1. LaCu(SO4)2 in P-3m1: DFT (r2SCAN) shortest S–O bond length 1.48 Å, shortest Cu–O bond length 2.22 Å, shortest La–O bond length 2.53 Å
2. MgCrON in P4/mmm: DFT (r2SCAN) shortest Cr–N bond length 2.03 Å, shortest Mg–O bond length 2.03 Å
3. MgHfNb2N4 in P2/m: DFT (r2SCAN) shortest Mg–N bond length 2.16 Å, shortest Hf–N bond length 2.20 Å, shortest Nb–N bond length 2.20 Å
4. Ag2Sc2GeO6 in C2/m: DFT (r2SCAN) shortest Ge–O bond length 1.86 Å, shortest Sc–O bond length 2.07 Å, shortest Ag–O bond length 2.09 Å
5. Na3TmI6 in C2: r²SCAN+rVV10 shortest Tm–I bond length 2.99 Å, shortest Na–I bond length 3.14 Å
6. K2S in Fm-3m: r²SCAN+rVV10 shortest K–S bond length 3.19 Å
7. LiHgI in Cmcm: r²SCAN+rVV10 shortest Li–I bond length 2.75 Å, shortest Li–Hg bond length 3.09 Å
8. Li4Mn3Sn5O16 in Cm: r²SCAN+U shortest Li–O bond length 1.79 Å, shortest Mn–O bond length 1.95 Å, shortest Sn–O bond length 2.01 Å
9. Sc2MoCr in P4mm: DFT (r2SCAN) shortest Mo–Cr bond length 2.57 Å, shortest Sc–Cr bond length 2.84 Å, shortest Sc–Mo bond length 2.88 Å
10. LaCuZn11 in C2/m: DFT (r2SCAN) shortest Cu–Zn bond length 2.52 Å, closest Zn–Zn contact distance 2.52 Å, shortest La–Zn bond length 3.18 Å
11. CaPt5Sn2 in Immm: DFT (r2SCAN) shortest Pt–Sn bond length 2.57 Å, shortest Ca–Pt bond length 3.29 Å
12. Mg2Cu6As5 in I4/mmm: DFT (r2SCAN) shortest Cu–As bond length 2.44 Å, shortest Mg–As bond length 3.02 Å
13. C32H28N10O4S2 in P-1: r²SCAN+rVV10 shortest H–N bond length 1.01 Å, shortest C–H bond length 1.08 Å, closest C–C contact distance 1.21 Å, shortest C–N bond length 1.33 Å, shortest O–S bond length 1.44 Å
14. SrWF6 in R-3: r²SCAN+U shortest W–F bond length 1.98 Å, shortest Sr–F bond length 2.42 Å
15. V6GaAl in Amm2: DFT (r2SCAN) closest V–V contact distance 2.56 Å, shortest V–Al bond length 2.57 Å, shortest V–Ga bond length 2.58 Å
16. BaCl2F8 in I-4: DFT (r2SCAN) shortest Cl–F bond length 1.77 Å, shortest Ba–F bond length 2.69 Å
17. Nb2FeAl3 in P6_3/mmc: DFT (r2SCAN) shortest Fe–Al bond length 2.50 Å, shortest Nb–Al bond length 2.94 Å
18. Ca3Ni4Ge4 in Immm: DFT (r2SCAN) shortest Ni–Ge bond length 2.32 Å, shortest Ca–Ge bond length 3.06 Å, shortest Ca–Ni bond length 3.11 Å
19. CsNp2Cl6 in C2/m: r²SCAN+rVV10 shortest Np–Cl bond length 2.76 Å, shortest Cs–Cl bond length 3.41 Å
20. Cs2Pb2S3 in P2_1/c: r²SCAN+rVV10 shortest Pb–S bond length 2.66 Å, shortest Cs–S bond length 3.44 Å
21. Rh2PdPt9 in P4/mmm: DFT (r2SCAN) shortest Rh–Pt bond length 2.75 Å, closest Pt–Pt contact distance 2.76 Å, shortest Pd–Pt bond length 2.77 Å
22. Li9Ge4 in Cmcm: DFT (r2SCAN) closest Ge–Ge contact distance 2.37 Å, shortest Li–Ge bond length 2.50 Å, closest Li–Li contact distance 2.60 Å
23. YNi6Ga4 in P-6m2: DFT (r2SCAN) shortest Ni–Ga bond length 2.36 Å, shortest Y–Ga bond length 2.99 Å
24. KYP2Se6 in P2_12_12_1: r²SCAN+rVV10 shortest P–Se bond length 2.15 Å, shortest Y–Se bond length 2.94 Å, shortest K–Se bond length 3.41 Å
25. La4GaSbO in Cmcm: r²SCAN+rVV10 shortest La–O bond length 2.36 Å, shortest La–Ga bond length 3.14 Å, shortest La–Sb bond length 3.34 Å
26. RbCr3O5 in C2/m: r²SCAN+U shortest Cr–O bond length 1.93 Å, shortest Rb–O bond length 2.78 Å
27. TiW4Si10 in I4/mmm: DFT (r2SCAN) closest Si–Si contact distance 2.59 Å, shortest W–Si bond length 2.60 Å, shortest Ti–Si bond length 2.65 Å
28. Nb2Cr3Mn in P6_3/mmc: DFT (r2SCAN) closest Cr–Cr contact distance 2.35 Å, shortest Cr–Mn bond length 2.52 Å, shortest Nb–Mn bond length 2.85 Å
29. La2Fe5Co12 in R-3m: DFT (r2SCAN) closest Fe–Fe contact distance 2.34 Å, closest Co–Co contact distance 2.40 Å, shortest Fe–Co bond length 2.41 Å, shortest La–Co bond length 3.07 Å
30. Na4CrTi3S8 in R3m: DFT (r2SCAN) shortest Cr–S bond length 2.43 Å, shortest Ti–S bond length 2.44 Å, shortest Na–S bond length 2.80 Å
31. MoFe4Rh in F-43m: DFT (r2SCAN) closest Fe–Fe contact distance 2.37 Å, shortest Fe–Rh bond length 2.78 Å, shortest Mo–Fe bond length 2.78 Å
32. Mg3Co2Al7 in C2/c: DFT (r2SCAN) shortest Co–Al bond length 2.35 Å, shortest Mg–Co bond length 2.59 Å